First-principles data

We ran B3LYP-D4/C-PCM with no outer waters on the aqueous [Hf(H3SiO4)(OH)4(H2O)]⁻ ion (octahedral, singlet, ligand bound by 1 O, protonated at O ×3; ligand, in any protonation state: silicate) and found that its Hf–O(ligand) bond length is 2.107 Å, its shortest Hf–OH bond length is 2.056 Å, its longest Hf–OH bond length is 2.112 Å and its distance between hafnium and the coordinated water oxygen is 2.350 Å.